Calculated properties

Compound & Symmetry & System & Theory & Remark & Result \\
\hline
SiO2 on the Si3N4 substrate & - & Si atom (bonded to 3 N at 1.76 to 1.82 Å and 1 Si at 2.38 Å; 1.6 Å from the defect's centre; 6.0 Å into the amorphous Si3N4 from the interface) at an N vacancy (charge -1; 4.6 Å into the amorphous Si3N4 from the interface) in a stack & r2SCAN ΔSCF on HSE06 geometries & atoms' shifts narrowly missed their lab check; one small model of the interface; the frozen core made Si's shifts 12% too large in test molecules & core-level Si 2p binding-energy shift (relative to the same atom without the defect) -1.21 eV \\
heterostructure of SiO2 on 4H-SiC with (1-100) substrate orientation & - & Si atom (bonded to 1 F at 1.59 Å and 3 C at 1.84 to 1.89 Å; bonded to the added F; 0.4 Å into the 4H-SiC from the interface) at a Si dangling bond (backed by three C) with added F (charge 0; 0.3 Å into the amorphous SiO2 from the interface) in a stack & r2SCAN ΔSCF on HSE06 geometries & atoms' shifts narrowly missed their lab check; one small model of the interface; the frozen core made Si's shifts 12% too large in test molecules & core-level Si 2p binding-energy shift (relative to the same atom without the defect) 0.93 eV \\
α-quartz SiO2 & - & interstitial H atom paired with a vacant O site, charge -1, atom: Si with 1 H at 1.53 Å, 3 O at 1.69 to 1.77 Å and 1 Si at 2.43 Å, 1.2 Å from the defect & r2SCAN ΔSCF & such values missed their lab check; the frozen core may make Si's shifts 10 to 20% too large & core-level Si 2p binding-energy shift (relative to the perfect crystal) -2.72 eV; initial-state part of the Si 2p shift (relative to the perfect crystal) -2.01 eV; final-state (screening) part of the Si 2p shift (relative to the perfect crystal) -0.71 eV \\
SiO2 on (110) silicon & - & Si atom (bonded to 3 O at 1.63 to 1.64 Å and 1 Si at 2.38 Å; 1.4 Å from the defect's centre; 5.4 Å into the amorphous SiO2 from the interface) at an O vacancy (charge 0; 4.7 Å into the amorphous SiO2 from the interface) in a stack & PBEsol ΔSCF on HSE06 geometries & atoms' shifts narrowly missed their lab check; one small model of the interface; the frozen core made Si's shifts 12% too large in test molecules; includes this model's interface dipole & core-level Si 2p binding-energy shift (relative to the mean line inside the Si without the defect) 2.93 eV; initial-state part of the Si 2p shift (relative to the mean line inside the Si without the defect) 1.02 eV; final-state (screening) part of the Si 2p shift (relative to the mean line inside the Si without the defect) 1.91 eV \\
bilayer of a-SiO2 on top of a-InGaZnO4 & - & Si atom (bonded to 1 H at 1.53 Å and 3 O at 1.60 to 1.61 Å; bonded to the added H; 1.2 Å into the amorphous SiO2 from the interface) at an O vacancy with added H (charge +1; 0.4 Å into the amorphous SiO2 from the interface) in a stack & HSE06 ΔSCF & atoms' shifts narrowly missed their lab check; one small model of the interface; the frozen core made Si's shifts 12% too large in test molecules & core-level Si 2p binding-energy shift (relative to the same atom without the defect) 0.41 eV \\
beta-Si3N4 & P63/m & vacancy of N next to interstitial H, charge +2, on the N site with 3 Si at 1.73 Å, atom: Si with 3 N at 1.66 Å, 2.4 Å from the defect & PBEsol ΔSCF on r2SCAN geometries & such values missed their lab check; the frozen core may make Si's shifts 10 to 20% too large & core-level Si 2p binding-energy shift (relative to the perfect crystal) 1.66 eV \\
monoclinic ZrO2 & - & substitutional Si on the Zr site paired with substitutional N on the O site, charge -1, on the O site with 4 Zr at 2.15 to 2.27 Å, atom: Si with 3 O at 1.66 to 1.69 Å and 1 N at 1.75 Å, part of the defect & HSE06 ΔSCF on r2SCAN geometries & such values missed their lab check; the frozen core may make Si's shifts 10 to 20% too large & core-level Si 2p binding-energy shift (relative to Si on Zr's site at charge 0) -0.92 eV \\
SiO2 on Si0.75Ge0.25(110) pseudomorphic to Si & - & Si atom (bonded to 4 Si at 2.34 to 2.35 Å; 2.6 Å from the defect's centre; 6.5 Å into the Si0.75Ge0.25 from the interface) at interstitial H (charge -1; 8.5 Å into the Si0.75Ge0.25 from the interface) in a stack & PBEsol ΔSCF on HSE06 geometries & atoms' shifts narrowly missed their lab check; one small model of the interface; the frozen core made Si's shifts 12% too large in test molecules & core-level Si 2p binding-energy shift (relative to the same atom without the defect) -0.49 eV; initial-state part of the Si 2p shift (relative to the same atom without the defect) -0.46 eV; final-state (screening) part of the Si 2p shift (relative to the same atom without the defect) -0.03 eV \\